Computed values

Formula & Symmetry & Functional & Bulk modulus [GPa] \\
\hline
TaCoNi & I4mm, #107 & GGA-PBEsol & 235 \\